DFT results

crystal  symmetry  theory  result
trigonal HfW₂O₂Se₄  P3̄m1  r2SCAN+rVV10  mean atomic volume 18.3 Å3/atom
rhombohedral RbHf₄Zr₂N₇  R3̄m  a learned potential, on slabs that it relaxed and DFT didn't  relative area of the predominant {hkl} family on the equilibrium crystal shape (ECS), from MLIP-optimized slabs without DFT reoptimization 63 %; equilibrium morphology elongation (slabs optimised with an ML potential, not with DFT) 1; Wulff shape sphericity (MLIP-relaxed slabs, no DFT relaxation) 0.65